First-principles data

Cu2MnCl4 [I-4] by PBEsol+DMFT => largest lasting moment of a d shell in the paramagnet 4.864 μB, largest instantaneous moment of a d shell 4.877 μB